Calculated properties

compound  space group  system  method  result
Al4Se3S  P3m1  on the lattice of Ga4Se3S  GW (G0W0 from PBE)  calculated band gap 1.78 eV
Fe<sub>5</sub>Mn<sub>4</sub>Pt  P4/mmm  -  optB88-vdW  magnetic moment per atom 1.44 μB per atom